Simulation summary

PrNiIn in P-62m was studied in DFT (r2SCAN), where its modulus of rigidity equals 25.8 GPa, its Young's modulus of elasticity equals 70.1 GPa, its Poisson ratio (ν) equals 0.36, its volumetric mass density equals 7.99 g/cc, its bulk modulus B equals 81.8 GPa and its Ranganathan–Ostoja-Starzewski anisotropy index equals 1.9.
Within DFT (r2SCAN), trigonal Ti9O2N4 in P-3c1, No. 165 is found to have a modulus of rigidity of 139 GPa, a Young's modulus of elasticity of 347 GPa, a Poisson ratio (ν) of 0.25, a volumetric mass density of 5.17 g/cc, a bulk modulus B of 231 GPa and a Ranganathan–Ostoja-Starzewski anisotropy index of 0.03.
monoclinic InF2 in C2/m, No. 12 was studied in DFT (r2SCAN), where its modulus of rigidity equals 17.5 GPa, its Young's modulus of elasticity equals 46.8 GPa, its Poisson ratio (ν) equals 0.34, its volumetric mass density equals 5.71 g/cc, its bulk modulus B equals 39.3 GPa and its Ranganathan–Ostoja-Starzewski anisotropy index equals 2.9. Experimentally, InF2 (phase not stated) has a density of 6.1 g/cm³.
trigonal SrPdPtO6 in P312, No. 149 was studied in DFT (r2SCAN), where its modulus of rigidity equals 39.1 GPa, its Young's modulus of elasticity equals 104 GPa, its Poisson ratio (ν) equals 0.33, its volumetric mass density equals 6.39 g/cc, its bulk modulus B equals 91.6 GPa and its Ranganathan–Ostoja-Starzewski anisotropy index equals 0.80.